{"formula": "diamond-cubic Ge", "sg": "Fd-3m", "case": "Si on Ge's site next to interstitial O, at the measured lattice, charge 0, Cs symmetry, local vibrational mode: the highest of 4, shared by the defect's O and Si", "xc": "r2SCAN", "fraction of the mode's kinetic energy localized on the defect's O atom": 0.78, "fraction of the mode's kinetic energy localized on the defect's Si atom": 0.21, "angular deviation from ⟨111⟩ of the motion of the oxygen atom in the defect [°]": 5}